With HSEsol, we obtain for trigonal As2 O6 Pb1 (space group P$\bar{3}$1m, No. 162) an enthalpy of formation of -1.4 eV per atom.

Calculations on tetragonal Be1 K2 Sn1 Te4 (space group I$\bar{4}$2m, No. 121) with r²SCAN yield an enthalpy of formation of -0.7 eV per atom.

Calculations on tetragonal scandium arsenate (space group I4$_{1}$/a, No. 88) with r²SCAN yield an enthalpy of formation of -2.5 eV per atom.

Calculations on Rb2Li2SnO4 (space group P21/c) with r²SCAN yield an enthalpy of formation of -1.8 eV per atom.

With r²SCAN, we obtain for orthorhombic Mn2 Pt1 (space group Pnma, No. 62) an enthalpy of formation of -0.6 eV per atom.

With r²SCAN+U, we obtain for monoclinic La2 O6 Ti1 V1 (space group P2$_{1}$/c, No. 14) an enthalpy of formation of -3.5 eV per atom.

With r²SCAN, we obtain for ZrIr3B4 (space group P63/m) an enthalpy of formation of -0.6 eV per atom.

Calculations on trigonal O6 Tb2 Te1 (space group P312, No. 149) with r²SCAN yield an enthalpy of formation of -2.7 eV per atom.

With r²SCAN, we obtain for MgZrIr2 (space group Fm-3m) an enthalpy of formation of -0.8 eV per atom.

Calculations on TlCoF4 (space group P4/mbm) with r²SCAN+U yield an enthalpy of formation of -2.1 eV per atom.

Calculations on orthorhombic Ge5 Pt2 Y3 (space group Cmcm, No. 63) with r²SCAN yield an enthalpy of formation of -0.9 eV per atom.

With r²SCAN, we obtain for rhombohedral cadmium selenite (space group R3c, No. 161) an enthalpy of formation of -1.0 eV per atom. When CdSeO3 (phase not stated) is measured, the formation enthalpy is -585.1 kJ/mol, or -1.213 eV/atom (single crystal, 298.15 K, mean for alpha and beta polymorphs, solution calorimetry).

Calculations on monoclinic F6 Li2 Na1 (space group C2/m, No. 12) with r²SCAN+rVV10 yield an enthalpy of formation of -2.1 eV per atom.

Calculations on tetragonal Ac1 K1 O6 Sn2 (space group P4/mmm, No. 123) with r²SCAN+rVV10 yield an enthalpy of formation of -2.5 eV per atom.

With r²SCAN, we obtain for RbFeAl2F9 (space group Cmmm) an enthalpy of formation of -3.4 eV per atom.

With r²SCAN+rVV10, we obtain for trigonal Rb2 Sb2 Se6 Sn1 (space group P$\bar{3}$, No. 147) an enthalpy of formation of -0.7 eV per atom.